| formula | system | theory | remark | s-projected atomic spin population (PAW sphere) [electrons] | l = 1 projected spin population in the atom's PAW augmentation sphere [electrons] | d spin density integrated over the atom's PAW sphere [electrons] |
|---|---|---|---|---|---|---|
| amorphous phase of In-Ga-Zn-O with 1:1:4 cation stoichiometry | In atom (neighbours O at 2.11, 2.16, 2.19, 2.30, 2.31 and 2.33 Å; nearest metal Zn at 3.01 Å; 4.56 Å from the defect) at an O vacancy (charge +1; the missing O was bonded to 1 Ga and 2 Zn; nearest metals Zn at 1.8 Å, Ga at 1.9 Å, Zn at 2.3 Å, Zn at 3.5 Å and Zn at 3.6 Å) | HSE06 on r2SCAN geometries | a learned potential made the glass; this form is never the stable one in HSE06 | 0.002 | 0.002 | 0.001 |